Calculated properties

We ran r2SCAN+U on UAlBa2O6 (Fm-3m) and found that its m*_DOS (electrons) is 9.6 m₀, its effective density of states in the conduction band at room temperature is 7.5e+20 cm^-3, its energy offset of the next same-spin conduction band is 0.06 eV, its effective hole mass for density of states calculations is 34 m₀, its hole effective density of states (Nv) at room temperature is 5.1e+21 cm^-3 and its energy offset ΔE to the next same-spin valence band is 0.94 eV.
We ran r2SCAN on Rh7Mg4Ge6 (Im-3m) and found that its bulk modulus B0 is 146 GPa.
We ran r2SCAN+rVV10 on PaLaRb2S4 (P2/m) and found that its average Rb Bader charge is 0.78 e, its average La Bader charge is 1.85 e, its average Pa Bader charge is 2.06 e and its average S Bader charge is -1.37 e.
When Fe2PbCsBr8 (Cm) is calculated with HSE06, the calculated VBM–CBM gap is 1.90 eV.
We ran r2SCAN on RuPdSrO6 (P312) and found that its average Sr Bader charge is 1.71 e, its average Pd Bader charge is 1.57 e, its average Ru Bader charge is 2.23 e and its average O Bader charge is -0.92 e.
When Zr4HfSc3 (Pmm2) is calculated with r2SCAN, the real dielectric function ε1(633 nm) is 2.0 and the ε2 at 633 nm is 23.
When TiNi4Pt (P6/mmm) is calculated with r2SCAN, the magnetization M is 0.00 Bohr magnetons per atom.
When As2TeSeI2 (Pm) is calculated with HSE06, the calculated VBM–CBM gap is 1.51 eV.
When Pt6CuGa (P4/mmm) is calculated with r2SCAN, the Pt 5d PDOS per atom integrated over occupied states is 9.0, the centre of gravity of the occupied Pt 5d states with respect to the Fermi energy is -3.47 eV, the Cu 3d PDOS per atom integrated over occupied states is 9.7, the centre of gravity of the occupied Cu 3d states with respect to the Fermi energy is -2.31 eV, the Ga 4s PDOS per atom integrated over occupied states is 1.2 and the centre of gravity of the occupied Ga 4s states with respect to the Fermi energy is -7.48 eV.
When Zn2Ir2Co2TaZr (P-4m2) is calculated with r2SCAN, the Ir 5d PDOS per atom integrated over occupied states is 8.1, the centre of gravity of the occupied Ir 5d states with respect to the Fermi energy is -3.12 eV, the Zn 3d PDOS per atom integrated over occupied states is 9.9 and the centre of gravity of the occupied Zn 3d states with respect to the Fermi energy is -7.07 eV.
When BaAgCu2Cl6 (P-1) is calculated with r2SCAN+U+rVV10, the magnetic polarization J is 0.044 T and the spin polarisation P(EF) is -99 %.
When ZnCoGe (P4/nmm) is calculated with r2SCAN, the CIELAB lightness is 71, the CIE 1976 a* coordinate is 2, the b* is -7 and the chroma C* is 7.
When BaLiNaGeS4 (I-4) is calculated with r2SCAN, the valence-band separation Ev1 − Ev2 is 0.25 eV.
We ran r2SCAN on HgNa6F8 (Fm-3m) and found that its valence-band separation Ev1 − Ev2 is 0.00 eV.
We ran r2SCAN on Al11O15N (P1) and found that its Vzz(N) is 1.37 ×10²¹ V/m², its electric field gradient asymmetry η at the nitrogen nucleus is 0.73, its unsigned quadrupole coupling constant (QCC) of N is 0.676 MHz and its highest pure quadrupole resonance frequency of nitrogen is 0.630 MHz.
When Ta5Sb (Cmmm) is calculated with r2SCAN, the ρλ figure of merit along the worst transport axis is 19.6 ×10⁻¹⁶ Ω m².
When CuLa2Sb4 (P-4m2) is calculated with r2SCAN+rVV10, the atomic volume is 27.6 Å^3/atom.
We ran r2SCAN+rVV10 on CeSe4Cl6 (P-1) and found that its avg. Bader vol. (Ce) is 17.5 Å³, its avg. Bader vol. (Se) is 26.1 Å³ and its avg. Bader vol. (Cl) is 32.3 Å³.
When Mg2Ni3In (P63/mmc) is calculated with r2SCAN, the dip position in the reflection spectrum is 420 nm and the reflectance R(λ_dip) is 47 %.
When CuSe (copper(II) selenide) (P6_3mc) is calculated with r2SCAN, the copper 3d density of states at the Fermi energy per eV per copper atom is 0.51 and the selenium 4p density of states at the Fermi energy per eV per selenium atom is 0.89.
When AgTlLi2Cl6 (R3) is calculated with r2SCAN, the calculated smallest direct band-gap energy Eg,dir is 1.38 eV and the calculated energy gap including spin-orbit interaction is 1.34 eV.
We ran r2SCAN on OsYRb2O6 (Fm-3m) and found that its CIELAB lightness is 55, its CIE 1976 a* coordinate is 1, its b* is -21 and its chroma C* is 21.
When Hf4N (Pm-3m) is calculated with r2SCAN, the calculated VBM–CBM gap is 0.00 eV.
When ErPbCsCl6 (P312) is calculated with r2SCAN+rVV10, the atomic volume is 36.3 Å^3/atom.
We ran r2SCAN+U on Mg14NiVO16 (Pmmm) and found that its Vzz(Ni) is -1.19 ×10²¹ V/m², its electric field gradient asymmetry η at the nickel nucleus is 0.10, its unsigned quadrupole coupling constant (QCC) of Ni is 4.68 MHz, its highest pure quadrupole resonance frequency of nickel is 2.34 MHz, its Vzz(V) is -1.15 ×10²¹ V/m² and its electric field gradient asymmetry η at the vanadium nucleus is 0.53.
We ran r2SCAN+rVV10 on NaAg2ThCl8 (P2/m) and found that its energy above the convex hull is 73 meV/atom, its atomisation energy per atom is 3.66 eV atom⁻¹, its density is 3.95 g/cc and its heat of formation with spin-orbit effects included is -1.629 eV atom⁻¹.
We ran r2SCAN on LaGa2Al (Ama2) and found that its real dielectric function ε1(633 nm) is -11 and its ε2 at 633 nm is 29.
When SnMgSc2N (P4/mmm) is calculated with r2SCAN, the shear modulus G is 77.9 GPa, the modulus of elasticity is 187 GPa, the Poisson coefficient is 0.20, the density is 4.78 g/cc, the modulus of hydrostatic compression is 104 GPa and the universal elastic anisotropy index is 0.16.
When ScGaI4 (C2/m) is calculated with HSE06, the calculated smallest direct band-gap energy Eg,dir is 1.18 eV, the calculated energy gap including spin-orbit interaction is 1.10 eV and the calculated direct band gap with SOC is 1.12 eV.
We ran r2SCAN on In2Ag9Sr3 (Immm) and found that its bare plasma frequency ωpl is 4.16 eV, its √⟨v_F²⟩ is 5.88 ×10⁵ m/s, its figure of merit ρ0λ is 18.5 ×10⁻¹⁶ Ω m², its ωp,min is 3.58 eV, its maximum plasma frequency is 4.92 eV and its figure of merit ρλ along the optimal transport axis is 13.8 ×10⁻¹⁶ Ω m².
When FeNbTa (I4mm) is calculated with r2SCAN, the atomic volume is 15.9 Å^3/atom.
When MoTlO2F3 (Imma) is calculated with r2SCAN+rVV10, the calculated smallest direct band-gap energy Eg,dir is 3.63 eV and the calculated energy gap including spin-orbit interaction is 3.45 eV.